[optB88-vdW//r2SCAN+rVV10] bare W(110) surface, tetrakis(dimethylamido)hafnium adsorbed on a full inhibitor layer of aniline (bound by aniline → C6H6N* + ½ H2; 2.0 per nm²), 1.48 nm² cell (remark: not checked against measurements; its electronic state is in doubt): molecular E_ads, negative for exothermic adsorption = -1.12 eV
[HSE06-D3(BJ)//r2SCAN+rVV10] amorphous Al2O3 with 7.2×10¹⁴ OH/cm², W(CO)6 adsorbed on a full inhibitor layer of (dimethylamino)trimethylsilane (bound by SiMe3(NMe2) + H* → SiC3H9* + C2H7N; 2.7 per nm²), less one molecule per cell,, 1.11 nm² cell (remark: not checked against measurements; one patch of a glass that a learned potential made; the slab has a lower form): molecular E_ads, negative for exothermic adsorption = -0.77 eV
[HSE06-D3(BJ)//r2SCAN+rVV10] amorphous HfO2 with 6.7 OH per nm², bis(ethylcyclopentadienyl)ruthenium adsorbed, 1.19 nm² cell (remark: not checked against measurements; crowded by its periodic images; one patch of a glass that a learned potential made): molecular E_ads, negative for exothermic adsorption = -1.65 eV
[optB88-vdW//r2SCAN+rVV10] amorphous SiO2 with 4.1×10¹⁴ OH/cm², tetrakis(dimethylamido)hafnium adsorbed on a full inhibitor layer of 1,3-diisopropylimidazol-2-ylidene (bound by IiPr + H* → C9H17N2*; 0.7 per nm²), 1.45 nm² cell (remark: not checked against measurements; includes a rearrangement of the surface; one patch of a glass that a learned potential made; the slab has a lower form): molecular E_ads, negative for exothermic adsorption = -1.61 eV